When the metal atom (of those within 4 Å) whose 1s level changes most at interstitial H (charge +1) in amorphous form of InGaZnO4 is calculated with HSE06 ΔSCF on r2SCAN geometries (remark: not checked against measurements; a learned potential made the glass; without the cell's charged background, about 0.2 eV higher per unit of positive charge; some sites aren't minima in HSE06; some sites include a lasting rearrangement of the glass), the core-level Zn 2p binding-energy shift (relative to its element's mean in the defect-free film, mean over 25 sites where that is Zn) is 0.12 eV, the core-level Zn 2p binding-energy shift (relative to its element's mean in the defect-free film, lowest of 25 sites where that is Zn) is -0.46 eV, the core-level Zn 2p binding-energy shift (relative to its element's mean in the defect-free film, highest of 25 sites where that is Zn) is 0.71 eV, the core-level Zn 2p binding-energy shift (relative to its element's mean in the defect-free film, mean over the 16 sites where it's bonded to 4 O) is 0.12 eV and the core-level Zn 2p binding-energy shift (relative to its element's mean in the defect-free film, mean over the 8 sites where it's bonded to 5 O) is 0.05 eV.